First-principles data

Crystal, System, Functional, Remark, Result
clean W(110), "C atom (in C8H10O2Ru; bonded to O and Ru, and to 3 W of the surface; C-O 1.38 Å, C-Ru 2.10 Å, C-surface W 2.05 to 2.33 Å) of reacted tricarbonyl(2,3-dimethylbutadiene)ruthenium (split into C8H10O2Ru (on W) and CO (on W)), coverage 0.88 per nm²", RPBE ΔSCF on r2SCAN+rVV10 geometries, "its lab check passed, but had no case like this; other products may be lower", C 1s XPS peak position on a Fermi-referenced binding-energy scale calibrated with one measured line 284.45 eV
Mo(110) surface with a 1/2 ML (2×1) oxygen overlayer in threefold sites, "C atom (bonded to 3 H and C; 2.5 Å above the adsorbate-free surface's top heavy atom; one of 2 alike) of intact adsorbed AlEt3, coverage 0.89 per nm²", r2SCAN ΔSCF on r2SCAN+rVV10 geometries, "its lab check passed, but had no case like this; at best metastable, as a reacted form is lower", C 1s XPS peak position on a Fermi-referenced binding-energy scale calibrated with one measured line 284.22 eV
clean Ru(0001), "C atom (in C6H5CoO; bonded to O and Co, and to 3 Ru of the surface) of reacted CoCp(CO)2 (split into C6H5CoO (on Ru) and CO (on Ru)), coverage 0.99 per nm²", r2SCAN ΔSCF on r2SCAN+rVV10 geometries, "its lab check passed, but had no case like this; other products may be lower", C 1s XPS peak position on a Fermi-referenced binding-energy scale calibrated with one measured line 285.21 eV
α-cristobalite SiO2(101) surface with 4.9 single silanol groups per nm², "C atom (in a molecule with no bond to the surface; bonded to 3 H and C; one of 4 alike) of intact adsorbed Si(OEt)4, coverage 0.61 per nm²", r2SCAN ΔSCF on r2SCAN+rVV10 geometries, "its lab check passed, but had no case like this", C 1s core-electron binding energy (CEBE) from the adsorbate-free substrate's vacuum level on a scale anchored to one measured line 290.65 eV
hydroxylated α-Al2O3(0001) termination with 15.3 μ-OH/nm², "C atom (in C2H6AlO; bonded to 2 H, C and Al) of the adsorbed product of the step O-AlEt2* + H2O → O-AlEt(OH)* + C2H6 (earlier: AlEt3 monomer binds at O-H and loses Et as C2H6), coverage 0.73 per nm²", PBEsol ΔSCF on r2SCAN+rVV10 geometries, "its lab check passed, but had no case like this; the product may have lower forms", C 1s core-electron binding energy (CEBE) from the adsorbate-free substrate's vacuum level on a scale anchored to one measured line 287.99 eV
clean Si(100)-p(2×2) with buckled dimers, "C atom (in C2H6N; bonded to 3 H and N; one of 2 alike) of the adsorbed product of the step HfCp(NMe2)3 → Hf(C5H5)(NMe2)2* + NMe2*, coverage 0.85 per nm²", r2SCAN ΔSCF on r2SCAN+rVV10 geometries, "its lab check passed, but had no case like this; the product may have lower forms", C 1s core-electron binding energy (CEBE) from the adsorbate-free substrate's vacuum level on a scale anchored to one measured line 290.46 eV
"hydroxylated monoclinic HfO2(-111) surface (2.3 terminal OH/nm², 2.3 bridging OH/nm²)", "C atom (in C9H17HfN2O3; bonded to H, 2 C and Hf; C-C 1.38 to 1.42 Å, C-Hf 2.52 Å) of the adsorbed product of the step O-Hf(C5H5)(NMe2)2* + O3 → O-Hf(NMe2)2(C5H5O3)* (earlier: HfCp(NMe2)3 binds at O-H and loses NMe2 as HNMe2), coverage 0.76 per nm²", PBEsol ΔSCF on r2SCAN+rVV10 geometries, "its lab check passed, but had no case like this; the product may have lower forms", C 1s core-electron binding energy (CEBE) from the adsorbate-free substrate's vacuum level on a scale anchored to one measured line 289.98 eV
bare Cu(111), "C atom (bonded to 2 C and S) of intact adsorbed PhSH, coverage 1.14 per nm²", r2SCAN ΔSCF on r2SCAN+rVV10 geometries, "its lab check passed, but had no case like this", C 1s XPS peak position on a Fermi-referenced binding-energy scale calibrated with one measured line 285.26 eV